Simulation summary

| Compound | Space group | Theory | Result |
|---|---|---|---|
| FeAt3O9 | P63, no. 173 | r2SCAN | mean Bader basin volume (Fe) 7.5 Å³; mean Bader basin volume (At) 15.8 Å³; mean Bader basin volume (O) 14.2 Å³ |
| ZnO | I4/m, no. 87 | r2SCAN | mean Bader basin volume (Zn) 11.9 Å³; mean Bader basin volume (O) 15.0 Å³ |
| Ga2AgPd3 | P4/mmm, no. 123 | r2SCAN | mean Bader basin volume (Pd) 16.7 Å³; mean Bader basin volume (Ag) 16.7 Å³; mean Bader basin volume (Ga) 11.6 Å³ |
| RhGaNiO4 | P4122, no. 91 | r2SCAN+U | mean Bader basin volume (Ni) 8.3 Å³; mean Bader basin volume (Ga) 9.1 Å³; mean Bader basin volume (Rh) 11.3 Å³; mean Bader basin volume (O) 11.1 Å³ |